First-principles data

According to PBEsol, a free-standing (111) nanofilm (thickness 1 nm) of Co (#225) (5-layer slab) (remark: not checked against measurements) has an excess energy over the bulk crystal (0 K) of 0.323 eV/atom and an excess energy per nominal surface area (0 K) of 2.49 J/m².
At the RPBE on rescaled r²SCAN geometries level, an isolated [111] wire in vacuum, 1.27 nm in diameter, of Al (#225) (55 atoms in one repeat length) (remark: not checked against measurements) shows an excess energy over the bulk crystal (0 K) of 0.297 eV/atom and an excess energy per nominal surface area (0 K) of 0.92 J/m².
At the PBEsol on rescaled r²SCAN geometries level, a free-standing (110) nanofilm (thickness 0.21 nm) of intermetallic IrAl (#221) (1 monolayer) (remark: not checked against measurements) shows an excess energy over the bulk crystal (0 K) of 1.883 eV/atom and an excess energy per nominal surface area (0 K) of 2.39 J/m².
According to PBEsol on rescaled r²SCAN geometries, a free-standing (010) nanofilm (thickness 1.24 nm) of TiSi$_2$ (titanium silicide) (#70) (18-atomic-layer slab, Si termination on both sides, each truncated 0.72 Å above the underlying Ti layer, axes chosen so that a < b < c) (remark: not checked against measurements) has an excess energy over the bulk crystal (0 K) of 0.304 eV/atom and an excess energy per nominal surface area (0 K) of 2.17 J/m².